Calculated properties

With SevenNet-0 (machine-learned potential), we obtain for AlBiBr6 (space group R-3) a ΔE_f of -0.97 eV/atom.
With HSE06, we obtain for Li4FeN2 (space group Immm) (remark: doubtful: the run may have ended in a false, metastable or unconverged electronic or spin state) a ΔE_f of -0.30 eV/atom.
Calculations on IrMg2O6Zn (space group R3) with PBEsol yield a ΔE_f of -1.66 eV/atom.
With HSE06, we obtain for MoO9TiW (space group P4mm) a ΔE_f of -1.82 eV/atom.